TaN in P$\bar{6}$m2, No. 187, free-standing [10$\bar{1}$0] nanowire (d = 0.99 nm), 36-atom Ta$_{18}$N$_{18}$ repeat unit, axial transport at 300 K by r²SCAN (remark: not checked against measurements; magnetic here, unlike the bulk, perhaps spuriously) -> ballistic conductance at -0.2 eV relative to the Fermi level 2.31 G₀, ballistic conductance at -0.1 eV relative to the Fermi level 2.15 G₀, ballistic conductance at +0.1 eV relative to the Fermi level 1.85 G₀, ballistic conductance at +0.2 eV relative to the Fermi level 1.76 G₀
bare Mo(110), ordered monolayer of the carboxylic acid C13H26O2 (R-COOH → RCOO* + ½ H2, R = dodecyl), 3.58 molecules per nm², 1 per cell by rev-vdW-DF2 (remark: this kind of calculation missed its lab check; such tilts were far too large; a carboxylate has bent over, and binds through its carbon too) -> tail-group tilt (from surface normal) 51 deg
elementary step AlHI$_{2}$* + * → AlHI* + I* on θ-CuAl$_{2}$(001) with Al termination by RPBE//rev-vdW-DF2 (remark: the top lies below the separated reactants or products) -> E$_{TS}$ − E$_{IS}$, with the adsorbed reactant as initial state 0.06 eV, transition-state level on the energy profile, with the gas-phase reactant as zero -1.20 eV
an extra Sb atom in organosilicate glass (SiCOH) with one methyl group to each Si, charge 0, mean over cells' lowest sites by r²SCAN (remark: this method missed its lab check; the glass is a bond-switching model) -> first-neighbour distance of the Sb atom 1.87 Å
a Si dangling bond (backed by three O) near the interface of SiO2 on the polar faces of 4H-SiC, 4.6 Å into the amorphous SiO2 from interface 1, the Si face, (0001), of 4H-SiC against SiO2, total charge 0, reaction: Si• + HF → Si-F + H by r2SCAN+rVV10 + transition-state theory with a kT/h prefactor (remark: one path at one site in one model; the released atom ends up bonded, not free; an end point may not be fully relaxed; more than one step, with one saddle converged; not checked against measurements) -> zero-point-corrected log10 of the reverse reaction rate in s⁻¹ at 125 °C -38.0, zero-point-corrected log10 of the reverse reaction rate in s⁻¹ at 400 °C -17.0
bare, unpassivated (100) TiN, C atom (in C8H10O2Ru; bonded to 3 H and C; 3.3 Å above the adsorbate-free surface's top heavy atom) of the adsorbed product of the step Ru(dmbd)(CO)3 → Ru(dmbd)(CO)2* + CO* (dmbd = 2,3-dimethylbutadiene), adsorbate coverage of 0.86 per nm² by PBEsol ΔSCF on r2SCAN+rVV10 geometries (remark: its lab check passed, but had no case like this; the product may have lower forms) -> C 1s BE (vs. E$_{F}$, one-point calibration to experiment) 285.25 eV
rutile TiO$_{2}$ with 1 Ti replaced by Ga and 1 by Ta in a supercell of 8 formula units, T = 0 K, single domain, strain fixed at the zero-stress geometry, most favorable configuration found, SG Cm, ideal rutile cell axes, a ≤ b by r2SCAN+rVV10 with PBEsol's Born charges and ε∞ (remark: this method missed its lab check; the cell is polar, so this may be a frozen ferroelectric's response; undoped rutile TiO2 comes out much too soft) -> smallest principal component of the static permittivity tensor 99.7, intermediate principal value of the static permittivity tensor 119, static relative permittivity ε$_{r}$ (maximum principal value) 171
hydroxylated α-Al2O3(0001), with 15.3 bridging OH per nm², Cl atom (bonded to Al; accepting 2 H bonds from O; one of 2 alike) of intact adsorbed AlMeCl2, coverage 0.73 per nm² by r2SCAN ΔSCF on r2SCAN+rVV10 geometries (remark: its lab check passed, but had no case like this) -> chlorine 2p3/2 ionisation energy referred to the adsorbate-free surface's vacuum level after calibration against a single measured line 203.42 eV